DFT results

AlSb in F-43m, +2.4% biaxial strain in the (110) plane by WC -> theoretical VBM–CBM gap 0.83 eV; vs expt.: unstrained AlSb (zincblende, F-43m): band gap 1.58 eV (300 K)
Mg2CuInSe4 in I-42m by DFT (PBEsol) -> theoretical VBM–CBM gap 0.66 eV
ScZn2Sb in I4/mmm by DFT (LDA) -> E_form -0.31 eV atom⁻¹
Be2ZnHgS4 (beryllium zinc mercury sulfide) in P-42m, -1% (001) biaxial strain by hybrid DFT (HSE06) -> average volume per atom 18.0 A^3/atom